Calculated properties

Crystal; Functional; Remark; Result
one Ag atom on free-standing monolayer 1H-MoS2 with two S vacancies, one in each face and as close as they can be, at 4% biaxial tension; r²SCAN+rVV10; "not checked against measurements; assumes that the spin changes freely"; energy barrier for passing through the monolayer from the landing site 1.69 eV
one Mn atom on free-standing graphene with a six-atom hole (one ring); r²SCAN+rVV10; "not checked against measurements; the atom falls into the opening, which then holds it; leaving the opening costs more"; energy barrier for passing through the monolayer from the landing site 0.00 eV
Na adatom on free-standing 1H-MoSe₂ monolayer with a Mo monovacancy; r²SCAN+rVV10; "not checked against measurements; leaving the opening costs more"; "energy barrier for passing through the monolayer from the landing site 0.91 eV; cross-layer diffusion barrier from the global-minimum site 1.08 eV"
one Zn atom on a free-standing 1H-WS₂ sheet missing one complete WS_6 trigonal prism; r²SCAN+rVV10; "not checked against measurements; the empty opening is metastable; the atom falls into the opening, which then holds it; leaving the opening costs more"; energy barrier for passing through the monolayer from the landing site 0.00 eV
single Re atom on free-standing graphene with a six-atom vacancy (one ring removed) whose 6 edge atoms are each terminated by one H; HSE06+rVV10 on r²SCAN+rVV10 geometries; "not checked against measurements; a trap on the path costs more to leave; assumes that the spin changes freely"; energy barrier for passing through the monolayer from the landing site 0.80 eV
one Ag atom on free-standing pristine graphene, at 4% biaxial tension; r²SCAN+rVV10; not checked against measurements; energy barrier for passing through the monolayer from the landing site 9.80 eV
one Sb atom on free-standing monolayer 1T-PtSe2 with one Se vacancy in the upper face; rev-vdW-DF2 on r²SCAN+rVV10 geometries; "not checked against measurements; may not be converged"; "penetration barrier from above, relative to the landing site 3.02 eV; E_a for penetration of the sheet from below, from the landing site 1.09 eV"
single Ta atom adsorbed on unsupported monolayer h-BN with an O-substituted B vacancy (3 rim sites occupied by O); HSE06+rVV10 on r²SCAN+rVV10 geometries; "not checked against measurements; a trap on the path costs more to leave; assumes that the spin changes freely"; energy barrier for passing through the monolayer from the landing site 0.92 eV
one Sb atom on free-standing pristine monolayer 1T-TiS2; HSE06+rVV10 on r²SCAN+rVV10 geometries; "not checked against measurements; assumes that the spin changes freely"; energy barrier for passing through the monolayer from the landing site 3.07 eV
one Cr atom on free-standing monolayer 1T-HfS2 with one S vacancy in the upper face; RPBE on r²SCAN+rVV10 geometries; "not checked against measurements; assumes that the spin changes freely"; "penetration barrier from above, relative to the landing site 2.19 eV; E_a for penetration of the sheet from below, from the landing site 2.19 eV"
single Cu atom on unsupported 1H-phase MoS₂ monolayer with one substitutional O at an upper-face S site; HSE06+rVV10 on r²SCAN+rVV10 geometries; not checked against measurements; "penetration barrier from above, relative to the landing site 4.17 eV; E_a for penetration of the sheet from below, from the landing site 4.29 eV"
single Sb adatom on suspended graphene containing a triple vacancy; rev-vdW-DF2 on r²SCAN+rVV10 geometries; "not checked against measurements; leaving the opening costs more"; energy barrier for passing through the monolayer from the landing site 2.09 eV
one Rh atom on free-standing pristine graphene, at 2% biaxial tension; HSE06+rVV10 on r²SCAN+rVV10 geometries; not checked against measurements; energy barrier for passing through the monolayer from the landing site 8.67 eV
one Pt atom on a free-standing pristine HfS₂ monolayer with the octahedral 1T structure; RPBE on r²SCAN+rVV10 geometries; "not checked against measurements; may not be converged"; energy barrier for passing through the monolayer from the landing site 2.27 eV
one Bi atom on free-standing monolayer 1H-WSe2 with two neighbouring Se vacancies in the upper face; rev-vdW-DF2 on r²SCAN+rVV10 geometries; not checked against measurements; "penetration barrier from above, relative to the landing site 6.40 eV; E_a for penetration of the sheet from below, from the landing site 3.62 eV"
single Re atom on unsupported 1H-phase MoS₂ monolayer with one substitutional O at an upper-face S site; HSE06+rVV10 on r²SCAN+rVV10 geometries; "not checked against measurements; a trap on the path costs more to leave; from below, a trap on the path costs more to leave"; "penetration barrier from above, relative to the landing site 1.05 eV; E_a for penetration of the sheet from below, from the landing site 0.81 eV"
Bi adatom on free-standing 1H-MoSe₂ monolayer with a Mo monovacancy; rev-vdW-DF2 on r²SCAN+rVV10 geometries; "not checked against measurements; a trap on the path costs more to leave; assumes that the spin changes freely; leaving the opening costs more"; energy barrier for passing through the monolayer from the landing site 1.23 eV
isolated Hf atom on substrate-free 1T-PtSe₂ single layer with a cross-layer Se vacancy pair on nearest-neighbour top and bottom sites; RPBE on r²SCAN+rVV10 geometries; "not checked against measurements; a trap on the path costs more to leave"; energy barrier for passing through the monolayer from the landing site 1.06 eV
single Ir atom on suspended single-layer 1H-WS₂ with one V_S in the top face; HSE06+rVV10 on r²SCAN+rVV10 geometries; "not checked against measurements; from below, a trap on the path costs more to leave"; "penetration barrier from above, relative to the landing site 5.22 eV; E_a for penetration of the sheet from below, from the landing site 2.49 eV"
one Y atom on free-standing pristine monolayer h-BN; HSE06+rVV10 on r²SCAN+rVV10 geometries; not checked against measurements; energy barrier for passing through the monolayer from the landing site 6.37 eV
one Ni atom on free-standing monolayer h-BN with a single N vacancy; r²SCAN+rVV10; "not checked against measurements; leaving the opening costs more"; "penetration barrier from above, relative to the landing site 2.66 eV; E_a for penetration of the sheet from below, from the landing site 2.66 eV"
one Ir atom on free-standing monolayer 1H-MoS2 with two S vacancies, one in each face and as close as they can be; HSE06+rVV10 on r²SCAN+rVV10 geometries; "not checked against measurements; leaving the opening costs more"; energy barrier for passing through the monolayer from the landing site 1.75 eV
single Al adatom on free-standing pristine monolayer h-BN under 6% biaxial tensile strain; HSE06+rVV10 on r²SCAN+rVV10 geometries; not checked against measurements; energy barrier for passing through the monolayer from the landing site 2.76 eV
Cr adatom on a free-standing graphene sheet with a C monovacancy edged by 3 N dopants, one on each rim site; r²SCAN+rVV10; "not checked against measurements; the saddle is unconfirmed; leaving the opening costs more"; energy barrier for passing through the monolayer from the landing site 1.95 eV